Calculated properties

crystal & method & remark & dens. [g/cm^3] & Young's modulus [GPa] & average cation CN & average bond distance [angstrom] & energy of formation [eV/atom] \\
\hline
amorphous 40Ta$_{2}$O$_{5}$·26.7SiO$_{2}$·25.2HfO$_{2}$·8.1Al$_{2}$O$_{3}$ & r2SCAN+rVV10 & a learned potential made the glass & 6.541 & 91.292 & 5.254 & 1.921 & -3.123 \\
amorphous 84SiO$_{2}$·16BaO & r2SCAN+rVV10 & a learned potential made the glass & 2.898 & 56.055 & 4.509 & 1.942 & -3.041 \\